Q: What does PBEsol give for Zr₄CoNi₃ in Pmm2?
A: The density of states within about 0.4 eV of the Fermi level is 0.791 states/eV per atom.

Q: What does LDA give for Ti₂InN in P6₃/mmc?
A: The density of states within about 0.4 eV of the Fermi level is 0.539 states/eV per atom.

Task: estimate the GAM result for CaAg5In in I-4m2.
Answer: density of states within about 0.4 eV of the Fermi level 0.386 states/eV per atom

Task: estimate the r2SCAN-L result for a neutral O vacancy (next to 2 Ni and 2 Zn) in NiZn₂O₄ in Imma (supercell of 28 atoms).
Answer: density of states within about 0.4 eV of the Fermi level 0.286 states/eV per atom, spin polarisation near the Fermi level 11.99 %, net spin moment of the cell 2.511 μB and largest spin moment on one atom 0.697 μB

Q: What does LDA give for neutral interstitial C in SrCrNiP₂ in I4̄m2 (supercell of 25 atoms)?
A: The density of states within about 0.4 eV of the Fermi level is 0.613 states/eV per atom.

Q: What does BLYP give for Nb substituting for Au in A15 Ta₃Au (substitution level 1/8)?
A: The density of states within about 0.4 eV of the Fermi level is 1.028 states/eV per atom.

Q: What does LDA+SOC give for CaPd₄Ga₆ in P6̄m2?
A: The density of states within about 0.4 eV of the Fermi level is 0.365 states/eV per atom.

Q: What does r2SCAN+SOC give for Si substituting for P (site 1 of 2) in ordered YP₀.₈Sb₀.₂ in R3̄m (substitution level 1/12)?
A: The density of states within about 0.4 eV of the Fermi level is 0.185 states/eV per atom.

Q: What does r2SCAN+D3(BJ) give for Zr₂Pd₄ZnAl in P3̄m1?
A: The density of states within about 0.4 eV of the Fermi level is 0.544 states/eV per atom.

Task: estimate the HSE06 result for Ni substituting for Cu (site 3 of 3) in Sr₂Cu₄AlGe₃ in C222 (substitution level 1/12).
Answer: density of states within about 0.4 eV of the Fermi level 0.354 states/eV per atom

Task: estimate the HSE06 result for Hf substituting for Ti in TiV₂N in P4/nmm (substitution level 1/8).
Answer: density of states within about 0.4 eV of the Fermi level 0.544 states/eV per atom

Q: What does PBEsol give for a neutral La vacancy in La2Ag4ZnGa3 in P-4m2 (30-atom cell)?
A: The density of states within about 0.4 eV of the Fermi level is 0.608 states/eV per atom.